DFT results

Q: What does r²SCAN+SOC give for Pt2Si3 (P6_3/mmc, hexagonal)?
A: The mean density of states in a window of roughly ±0.4 eV centred on EF is 0.241 states/eV per atom.